r2SCAN meta-GGA gives neutral antisite Pd on the Zr sublattice in Pd3Zr (space group I4/mmm, no. 139) (32-site supercell, μ_Zr at the Zr-rich limit) a defect formation energy of 3.6 eV.
PET-OMat-S (machine-learned potential) predicts that Y3PSe2 (space group P-3m1) (remark: without LO-TO splitting) has a top optical phonon of 296 cm-1.
TM gives WO2 (space group P21/c, no. 14) a density of states within about 0.4 eV of the Fermi level of 0.190 states/eV per atom.
HSE06 hybrid DFT predicts that CrRh8 (space group I4/mmm) (remark: doubtful: it includes the strain energy of another functional's geometry) has an energy of formation of 0.1 eV/atom.
DFT (PBEsol) gives AlCu2PtSc4 (space group R-3m, no. 166) an energy of formation of -0.6 eV/atom.
DFT (PBEsol) predicts that the Co(0001) surface (space group P6/mmm, no. 191) (10.4 Å thin film) has a net moment of 1.7 μB/atom.
DFT (PBEsol) gives Nb incorporated on the Au sublattice in purple gold (Al2Au) (1 in every 8 substituted) a density of states within about 0.4 eV of the Fermi level of 0.308 states/eV per atom.
r2SCAN meta-GGA gives Ag2SrBa2 (space group P4/mbm, no. 127) a lattice constant a of 8.890 Å and a lattice constant c of 4.872 Å.
r2SCAN meta-GGA predicts that Al incorporated on the Zn sublattice (site 2 of 5) in Zn12Ag3Ti (space group P4/mmm, no. 123) (8.33% Al substitution) has a density of states within about 0.4 eV of the Fermi level of 0.356 states/eV per atom.
PBEsol+SOC predicts that the AlZnCoRh(110) surface (space group F-43m, no. 216) (4.1 Å thin film) has a work function of 4.6 eV.
MS-PBEl predicts that Pb2CdSeTe2 (space group Imm2) has a density of states within about 0.2 eV of the Fermi level of 0.065 states/eV per atom.
PET-OMat-S (machine-learned potential) gives S incorporated on the P sublattice (site 4 of 5) in Al4In4P5Sb3 (space group Pm, no. 6) (1 in every 10 substituted) a substitution energy of -0.3 eV.
HSE06 hybrid DFT gives a film with its surfaces parallel to the (100) planes of NiCo2Ta (ca. 9 Å thick) a net moment of 0.8 μB/atom.
MGGAC gives the VNbB(001) surface (space group I4/mmm, no. 139) (6.5 Å thin film) a calculated band gap of 0.0 eV.
HSE06 hybrid DFT predicts that a neutral K-on-Rb antisite in RbKPdBr4 (space group Pmmm) (28-atom cell) has a calculated gap between filled and empty levels of 2.637 eV.
PET-MAD-S 1.6 (machine-learned potential) gives ReZrS4 (space group C2/m, no. 12) (remark: doubtful: it includes the strain energy of another functional's geometry) an energy of formation of -1.1 eV/atom.
r2SCAN meta-GGA predicts that GaNiCoHf (space group F-43m, no. 216) has an energy of formation of -0.5 eV/atom.
DFT (PBEsol) predicts that a film with its surfaces parallel to the (10-10) planes of In3PdIr2Mg3 (roughly 13 angstroms thick, using the ordered phase's crystallographic axes) has a density of states within about 0.2 eV of the Fermi level of 0.422 states/eV per atom.
DFT (PBEsol) gives the Au8Co(100) surface (space group I4/mmm, no. 139) (13.0 Å thin film) (remark: not the ground state) a net moment of 0.2 μB/atom.
r2SCAN meta-GGA gives Au substituting for Ge in post-perovskite MgGeO3 (space group Cmcm) (1 in 6) a substitution energy of 6.5 eV.
DFT (PBEsol) predicts that LiCsTeBr6 (space group P312, no. 149) has a static permittivity of 9.
DFT-LDA gives the Zn3AuMg4(10-10) surface (space group R-3m, no. 166) (6.6 Å thin film) a work function of 4.2 eV.
r2SCAN+SOC gives Au incorporated on the Pt sublattice (next to 12 Pt) in Pt3Ru2 (space group R-3m, no. 166) (1 in every 21 substituted) a density of states within about 0.4 eV of the Fermi level of 0.992 states/eV per atom.
DFT (PBEsol) predicts that Ru incorporated on the Co sublattice in B2 FeCo (space group Pm-3m, no. 221) (1 in every 16 substituted) has a substitution energy of 0.7 eV.